1. KDy<sub>2</sub>Cl<sub>7</sub> (space group P2<sub>1</sub>/c): r2SCAN+rVV10 shear modulus 6.9 GPa, Young's modulus 18.6 GPa, Poisson ratio 0.35, density 3.82 g/cm³, hydrostatic bulk modulus 16.3 GPa, universal anisotropy index 8.6
2. Sr<sub>2</sub>MgPd<sub>4</sub>Sn<sub>3</sub> (space group P-4m2): DFT (r2SCAN) plasma frequency 4.48 eV, rms Fermi velocity 5.81 ×10⁵ m/s, resistivity times mean free path 15.1 ×10⁻¹⁶ Ω m², lowest plasma frequency 3.69 eV, highest plasma frequency 4.83 eV, resistivity times mean free path along best axis 12.7 ×10⁻¹⁶ Ω m²
3. Rb3AsBr6 (space group #14): r2SCAN+rVV10 shifted to the HSE06 gap onset of direct absorption at 1 per μm 3.94 eV, calculated onset above band gap 0.07 eV, onset of direct absorption at 10 per μm 4.01 eV, direct absorption at 589 nm 0.00 per μm, efficiency of an ideal solar cell 0.5 μm thick by direct absorption 0.1 %
4. K<sub>3</sub>USb<sub>2</sub>Se<sub>6</sub> (space group C2/m): r2SCAN+rVV10 formation energy -1.07 eV/atom
5. In<sub>2</sub>BiTe (space group R-3m): r2SCAN+rVV10 states at Fermi level with spin-orbit coupling 0.34 per eV per atom
6. TaCo<sub>4</sub>Zn (space group F-43m): r2SCAN + spin-orbit coupling orbital moments (spins along a, Ta) -0.023 μB, orbital moments (spins along a, Co) 0.078 μB
7. C<sub>2</sub>H<sub>3</sub>BF<sub>4</sub>LiN (space group P2<sub>1</sub>/c): r2SCAN+rVV10 electron mass (at 15° from [10−1]) 4.0 m_e, electron mass (along b) 11 m_e, electron mass (at 11° from [101]) 38 m_e
8. BaIn2Bi2 (space group P63/mmc): r2SCAN+rVV10 field gradient Vzz (Ba) 1.39 ×10²¹ V/m², field gradient's asymmetry (Ba) 0.00, quadrupole coupling size (Ba) 7.91 MHz, highest NQR line (Ba) 3.96 MHz, field gradient Vzz (In) -9.40 ×10²¹ V/m², field gradient's asymmetry (In) 0.00
9. Nb<sub>7</sub>As<sub>4</sub> (space group C2/m): DFT (r2SCAN) formation energy -0.66 eV/atom
10. SrCa<sub>3</sub>F<sub>8</sub> (space group Pm-3m): DFT (r2SCAN) formation energy -4.23 eV/atom
11. Cs<sub>2</sub>RaZn<sub>3</sub>F<sub>12</sub> (space group R-3m): DFT (r2SCAN) mean Bader basin volume (Cs) 35.4 Å³, mean Bader basin volume (Ra) 26.2 Å³, mean Bader basin volume (Zn) 7.7 Å³, mean Bader basin volume (F) 14.9 Å³
12. VWMo<sub>2</sub> (space group P4/mmm): DFT (r2SCAN) electrons per atom (filled shells, V 3d) 3.8, band centre from the Fermi level (filled shells, V 3d) -1.79 eV, electrons per atom (filled shells, W 5d) 4.8, band centre from the Fermi level (filled shells, W 5d) -2.85 eV, electrons per atom (filled shells, Mo 4d) 5.3, band centre from the Fermi level (filled shells, Mo 4d) -2.54 eV